crystal  symmetry  case  method  remark  γ$_{surf}$ [J/m²]
tetragonal cadmium zinc selenide Cd$_2$ZnSe$_3$  I$\bar{4}$m2, no. 119  (1 0 0)-oriented surface, film thickness 4.3 Å  DFT-PBEsol  doubtful: it includes the strain energy of another functional's geometry  0.3
MgHgZn2S4  P3m1  (11-20) surface, 5.9 Å film  PET-OMat-S (machine-learned potential)  -  0.3
rhombohedral MgPbSSe  R3m, no. 160  (11$\bar{2}$0)-oriented surface, film thickness 6.1 Å  PET-OMat-S (machine-learned potential)  -  0.5
loellingite FeAs$_2$  -  (0 1 0)-oriented surface, film thickness 14.7 Å  DFT-PBE  doubtful  1.3